DFT results

| Formula | Space group | System | Theory | Calculated band gap [eV] |
|---|---|---|---|---|
| lanthanum orthotantalate | P2_1/c | - | HSE06 | 4.22 |
| VTiNbO6 | Cm | +1.5% biaxial strain in the (001) plane | r2SCAN | 0.63 |
| ScGaAlN3 | P3m1 | - | PBE0 | 3.30 |
| Pb2SSe | - | sheet, +0.5% biaxial strain in its plane | LDA | 1.24 |